First-principles data

crystal  space group  functional  result
ZnCrTeO₆  P4₂nm  r2SCAN+U  mass density 6.00 g/cm^3; decomposition energy ΔEd (compound minus competing phases) 42 meV atom⁻¹
NaGaSi₇  C2/m  r²SCAN  mass density 2.69 g/cm^3; cohesive energy (E_coh) 4.09 eV/atom